Crystal & Symmetry & Case & Functional & DOS within ~0.4 eV of E$_F$ [states/eV per atom] \\
\hline
Sc4Ir2In & R-3m & neutral In vacancy, 49-atom cell & HSE06 & 0.502 \\
tetragonal IrMoV$_{14}$ & P4/mmm & - & r²SCAN+SOC & 1.283 \\